{"compound": "corundum-type indium oxide", "space_group": "R-3c, rhombohedral", "system": "(0001) face, 7.3 Å thick layer", "method": "LAK", "ionization energy [eV]": 6.62, "measured": "In2O3 (Ia-3): ionisation energy = 8.15 eV"}
{"compound": "Sc2In2GaN5", "space_group": "C2/m", "system": "(110) surface, 12.1 Å film", "method": "HISS", "ionization energy [eV]": 5.04}
{"compound": "In4AlP4As", "space_group": "I-4m2", "system": "(100) surface, 8.3 Å film", "method": "optPBE-vdW", "ionization energy [eV]": 5.29}
{"compound": "As2Ga3InN2", "space_group": "R3m, rhombohedral", "system": "(11-20) face, 3.6 Å thick layer", "method": "HSE12s+SOC", "ionization energy [eV]": 5.91}
{"compound": "AlBaHSn", "system": "(11-20)-oriented film, around 11 Å in thickness, indices relative to the ordered structure's axes, outermost H exchanged for F", "method": "DFT-PBEsol", "ionization energy [eV]": 3.88}
{"compound": "AlInN4Sc2", "space_group": "P4/mmm, tetragonal", "system": "(110) face, 11.1 Å thick layer", "method": "DFT-HSE06", "ionization energy [eV]": 4.40}
{"compound": "Se10Sn2Ti2Zr", "space_group": "C2/m, monoclinic", "system": "free-standing 2D crystal, 1-layer", "method": "DFT (LDA)", "ionization energy [eV]": 5.73}
{"compound": "CaMgP2Sr", "space_group": "Cmc2_1, orthorhombic", "system": "(010) face, 8.2 Å thick layer", "method": "DFT-r2SCAN", "ionization energy [eV]": 2.92}